Calculated properties

O-terminated TiN(111) with 1 ML O on the sites of the next N layer and H on 1/3 of the O atoms, bis(cyclopentadienyl)dihydridomolybdenum adsorbed, 0.93 nm² surface unit cell
functional: r2SCAN+rVV10
remark: not checked against measurements
E_ads of the molecule (negative = bound): -1.10 eV

bare ruthenium(0001), HfCl4 adsorbed on a full inhibitor layer of iodoethane (bound by EtI → C2H4* + I* + ½ H2; 2.5 per nm²), 1.57 nm² surface unit cell
functional: optB88-vdW//r2SCAN+rVV10
remark: not checked against measurements; the inhibitors move aside, over an unknown barrier
E_ads of the molecule (negative = bound): -0.42 eV

OH-terminated amorphous HfO2 (6.7 OH nm⁻²), MoO2Cl2 adsorbed on a full inhibitor layer of trimethoxy(propyl)silane (bound by Si(nPr)(OMe)3 + H* → SiC5H13O2* + CH4O; 2.5 per nm²), less one molecule per cell,, 1.19 nm² surface unit cell
functional: r2SCAN+rVV10
remark: not checked against measurements; includes a rearrangement of the surface; one patch of a glass that a learned potential made
E_ads of the molecule (negative = bound): -1.52 eV

bare tungsten(110), MoCl5 adsorbed on a full inhibitor layer of iodoethane (bound by EtI → C2H4* + I* + ½ H2; 2.7 per nm²), less one molecule per cell,, 1.48 nm² surface unit cell
functional: r2SCAN+rVV10
remark: not checked against measurements; the inhibitors move aside, over an unknown barrier; the reference layer relaxed to a lower form
E_ads of the molecule (negative = bound): -5.86 eV

bare copper(111), RuO4 adsorbed on a full inhibitor layer of aniline (bound by aniline → C6H6N* + ½ H2; 5.4 per nm²), 1.48 nm² surface unit cell
functional: r2SCAN+rVV10
remark: not checked against measurements
E_ads of the molecule (negative = bound): -0.63 eV

bare Mo(110), trimethylindium adsorbed on a full inhibitor layer of aniline (bound by aniline → C6H6N* + ½ H2; 2.6 per nm²), 1.54 nm² cell
functional: optB88-vdW//r2SCAN+rVV10
remark: not checked against measurements; its electronic state is in doubt
E_ads of the molecule (negative = bound): -0.83 eV

hydroxylated m-ZrO2(-111), bridging OH coverage 4.5 nm⁻², HfCl4 adsorbed on a full inhibitor layer of acetylacetone (enol) (bound by Hacac + OH* → C5H7O2* + H2O; 3.0 per nm²), less one molecule per cell,, 1.33 nm² surface unit cell
functional: r2SCAN+rVV10
remark: not checked against measurements; the reference layer relaxed to a lower form
E_ads of the molecule (negative = bound): -2.04 eV

a-Si3N4 with 4.3 NH2/nm² and 4.3 NH/nm², HfCl4 adsorbed on a full inhibitor layer of HCOOH (bound by HCOOH + NH2* → CHO2* + NH3; 4.3 per nm²), less one molecule per cell,, 1.16 nm² surface unit cell
functional: rev-vdW-DF2//r2SCAN+rVV10
remark: not checked against measurements; one patch of a glass that a learned potential made; the slab has a lower form
E_ads of the molecule (negative = bound): -1.29 eV

H-terminated Si(100)-(2×1), one H per surface dimer atom, MoOF4 adsorbed, 1.18 nm² surface unit cell
functional: r2SCAN+rVV10
remark: not checked against measurements; an electron probably moves on adsorption
E_ads of the molecule (negative = bound): -0.49 eV

native cobalt oxide, modelled as wurtzite CoO(0001) with 5.7 bridging OH/nm², MoCl5 adsorbed on a full inhibitor layer of butanethiol (bound by BuSH + OH* → C4H9S* + H2O; 5.7 per nm²), 1.40 nm² surface unit cell
functional: rev-vdW-DF2//r2SCAN+rVV10
remark: not checked against measurements; this method nearly closes the oxide's gap
E_ads of the molecule (negative = bound): -0.72 eV

methylated amorphous SiO2 with 2.8 Si-CH3/nm² and 1.4 OH/nm² (model of SiOCH), bis(2,4-dimethylpentadienyl)ruthenium adsorbed on a full inhibitor layer of bis(dimethylamino)dimethylsilane (bound by SiMe2(NMe2)2 + H* → SiC4H12N* + C2H7N; 0.7 per nm²), 1.45 nm² surface unit cell
functional: rev-vdW-DF2//r2SCAN+rVV10
remark: not checked against measurements; one patch of a glass that a learned potential made; the slab may have a lower form
E_ads of the molecule (negative = bound): -0.65 eV

OH-terminated amorphous InGaZnO4 (6.9 OH nm⁻²), butanethiol adsorbed, 1.16 nm² surface unit cell
functional: optB88-vdW//r2SCAN+rVV10
remark: not checked against measurements; one patch of a glass that a learned potential made; the slab has a lower form
E_ads of the molecule (negative = bound): -1.04 eV

native oxide of tungsten, modeled as amorphous WO3 with 4.1 OH per nm², aniline adsorbed, 1.46 nm² surface unit cell
functional: optB88-vdW//r2SCAN+rVV10
remark: not checked against measurements; one patch of a glass that a learned potential made
E_ads of the molecule (negative = bound): -1.18 eV

OH-terminated amorphous TiO2 (4.1 OH nm⁻²), (cyclopentadienyl)tris(dimethylamido)hafnium adsorbed, 1.46 nm² surface unit cell
functional: HSE06-D3(BJ)//r2SCAN+rVV10
remark: not checked against measurements; one patch of a glass that a learned potential made; the adsorbed molecule has a nearly broken bond
E_ads of the molecule (negative = bound): -1.97 eV

amorphous Al2O3 with 7.2 OH per nm², tetrakis(dimethylamido)molybdenum adsorbed on a full inhibitor layer of (dimethylamino)trimethylsilane (bound by SiMe3(NMe2) + H* → SiC3H9* + C2H7N; 2.7 per nm²), less one molecule per cell,, 1.11 nm² cell
functional: optB88-vdW//r2SCAN+rVV10
remark: not checked against measurements; one patch of a glass that a learned potential made; the slab has a lower form
E_ads of the molecule (negative = bound): -1.18 eV

H/4H-SiC(0001) (one H on every first-layer Si), bis(ethylcyclopentadienyl)ruthenium adsorbed, 0.98 nm² surface unit cell
functional: r2SCAN+rVV10
remark: not checked against measurements; crowded by its periodic images; on the hexagonally stacked one of this polytype's two terraces
E_ads of the molecule (negative = bound): -0.61 eV

Cu2O(100) with 5.6 bridging OH per 100 Å² (model for the native oxide on copper), HfCl4 adsorbed on a full inhibitor layer of butylphosphonic acid (bound by BuPO3H2 + OH* → PC4H10O3* + H2O; 5.6 per nm²), less one molecule per cell,, 1.43 nm² surface unit cell
functional: optB88-vdW//r2SCAN+rVV10
remark: not checked against measurements; the adsorbed precursor has a lower state, perhaps behind a barrier; the reference layer relaxed to a lower form
E_ads of the molecule (negative = bound): -0.69 eV

H-terminated Ge(100)-(2×1), one H per surface dimer atom, PCl3 adsorbed, 1.28 nm² surface unit cell
functional: ωB97M-V//r2SCAN+rVV10
remark: not checked against measurements
E_ads of the molecule (negative = bound): -0.42 eV